Within r²SCAN, orthorhombic Ir2 Pt1 [No. 71] is found to have an interband ε2 (3 eV) of 16 and an interband ε2 (5 eV) of 5.1.

tetragonal Ga2 La1 Rh2 [No. 139] was studied in r²SCAN, where its interband ε2 (0.5 eV) equals 42, its interband ε2 (0.75 eV) equals 29, its interband ε2 (1 eV) equals 23, its interband ε2 (1.25 eV) equals 24, its interband ε2 (1.5 eV) equals 23 and its interband ε2 (2 eV) equals 21.

tetragonal Au2 La3 [No. 127] was studied in r²SCAN, where its interband ε2 (0.5 eV) equals 105, its interband ε2 (0.75 eV) equals 77, its interband ε2 (1 eV) equals 51, its interband ε2 (1.25 eV) equals 34, its interband ε2 (1.5 eV) equals 23 and its interband ε2 (2 eV) equals 14.

cubic Al7 Cu16 Er6 [No. 225] was studied in r²SCAN, where its interband ε2 (0.5 eV) equals 120, its interband ε2 (0.75 eV) equals 78, its interband ε2 (1 eV) equals 55, its interband ε2 (1.25 eV) equals 38, its interband ε2 (1.5 eV) equals 24 and its interband ε2 (2 eV) equals 14.

Within r²SCAN, Ti2Co2Ga [P4/mbm] is found to have an interband ε2 (0.5 eV) of 71, an interband ε2 (0.75 eV) of 44, an interband ε2 (1 eV) of 33, an interband ε2 (1.25 eV) of 28, an interband ε2 (1.5 eV) of 32 and an interband ε2 (2 eV) of 28.

Within r²SCAN, tetragonal Co2 Fe1 N1 Rh1 [No. 123] is found to have an interband ε2 (0.5 eV) of 47, an interband ε2 (0.75 eV) of 37, an interband ε2 (1 eV) of 31, an interband ε2 (1.25 eV) of 30, an interband ε2 (1.5 eV) of 27 and an interband ε2 (2 eV) of 21.

Within r²SCAN, rhombohedral Ag2 F3 [No. 167] is found to have an interband ε2 (3 eV) of 0.14 and an interband ε2 (5 eV) of 0.86.

Within r²SCAN, tetragonal Hf2 Si2 Ta1 [No. 127] is found to have an interband ε2 (3 eV) of 14 and an interband ε2 (5 eV) of 11.

Within r²SCAN, cubic Au1 Ba1 [No. 225] is found to have an interband ε2 (0.5 eV) of 0.07, an interband ε2 (0.75 eV) of 4.4, an interband ε2 (1 eV) of 14, an interband ε2 (1.25 eV) of 26, an interband ε2 (1.5 eV) of 21 and an interband ε2 (2 eV) of 5.6.

tetragonal Eu4 O1 Sb2 [No. 139] was studied in r2SCAN+rVV10, where its interband ε2 (0.5 eV) equals 17, its interband ε2 (0.75 eV) equals 17, its interband ε2 (1 eV) equals 10, its interband ε2 (1.25 eV) equals 6.0, its interband ε2 (1.5 eV) equals 5.3 and its interband ε2 (2 eV) equals 4.8.

Within r²SCAN, cubic Ho1 Tl1 [No. 221] is found to have an interband ε2 (0.5 eV) of 17, an interband ε2 (0.75 eV) of 34, an interband ε2 (1 eV) of 48, an interband ε2 (1.25 eV) of 39, an interband ε2 (1.5 eV) of 29 and an interband ε2 (2 eV) of 25.

Within r2SCAN+rVV10, monoclinic In1 Te2 [No. 12] is found to have an interband ε2 (3 eV) of 14 and an interband ε2 (5 eV) of 11.

Within r²SCAN, Ni2AuTe3 [P-3m1] is found to have an interband ε2 (0.5 eV) of 37, an interband ε2 (0.75 eV) of 42, an interband ε2 (1 eV) of 39, an interband ε2 (1.25 eV) of 39, an interband ε2 (1.5 eV) of 43 and an interband ε2 (2 eV) of 24.

Within r²SCAN, tetragonal Co1 Ga3 Ir4 [No. 139] is found to have an interband ε2 (0.5 eV) of 14, an interband ε2 (0.75 eV) of 16, an interband ε2 (1 eV) of 18, an interband ε2 (1.25 eV) of 20, an interband ε2 (1.5 eV) of 21 and an interband ε2 (2 eV) of 20.

Within r²SCAN, tetragonal La2 Pd4 Sb1 Sn3 [No. 115] is found to have an interband ε2 (3 eV) of 10 and an interband ε2 (5 eV) of 7.9.

tetragonal As4 La2 Mg1 Rh3 [No. 115] was studied in r²SCAN, where its interband ε2 (0.5 eV) equals 42, its interband ε2 (0.75 eV) equals 25, its interband ε2 (1 eV) equals 27, its interband ε2 (1.25 eV) equals 17, its interband ε2 (1.5 eV) equals 13 and its interband ε2 (2 eV) equals 11.

Within r²SCAN, tetragonal Cu1 Pd6 Sc1 [No. 123] is found to have an interband ε2 (3 eV) of 13 and an interband ε2 (5 eV) of 6.4.

Within r²SCAN, tetragonal Ag1 Al1 Ca2 [No. 123] is found to have an interband ε2 (0.5 eV) of 30, an interband ε2 (0.75 eV) of 25, an interband ε2 (1 eV) of 9.3, an interband ε2 (1.25 eV) of 5.2, an interband ε2 (1.5 eV) of 4.6 and an interband ε2 (2 eV) of 8.0.

Within r²SCAN, La6AuGa [I4/mmm] is found to have an interband ε2 (0.5 eV) of 75, an interband ε2 (0.75 eV) of 72, an interband ε2 (1 eV) of 56, an interband ε2 (1.25 eV) of 51, an interband ε2 (1.5 eV) of 40 and an interband ε2 (2 eV) of 25.

Within r²SCAN, tetragonal Mg2 Sn1 Sr1 Zn1 [No. 107] is found to have an interband ε2 (0.5 eV) of 22, an interband ε2 (0.75 eV) of 12, an interband ε2 (1 eV) of 9.2, an interband ε2 (1.25 eV) of 14, an interband ε2 (1.5 eV) of 22 and an interband ε2 (2 eV) of 23.

Within r²SCAN, cubic Ag3 F12 K1 Li4 [No. 204] is found to have an interband ε2 (0.5 eV) of 0.00, an interband ε2 (0.75 eV) of 0.00, an interband ε2 (1 eV) of 0.00, an interband ε2 (1.25 eV) of 0.17, an interband ε2 (1.5 eV) of 0.05 and an interband ε2 (2 eV) of 0.50.

Within r²SCAN, Ta2Nb5Au [I4/mmm] is found to have an interband ε2 (3 eV) of 18 and an interband ε2 (5 eV) of 13.

DyCdGa [P-62m] was studied in r²SCAN, where its interband ε2 (3 eV) equals 17 and its interband ε2 (5 eV) equals 6.8.

trigonal Al1 Ba1 O8 V2 [No. 164] was studied in r²SCAN, where its interband ε2 (0.5 eV) equals 7.3, its interband ε2 (0.75 eV) equals 2.5, its interband ε2 (1 eV) equals 0.50, its interband ε2 (1.25 eV) equals 0.14, its interband ε2 (1.5 eV) equals 0.15 and its interband ε2 (2 eV) equals 0.08.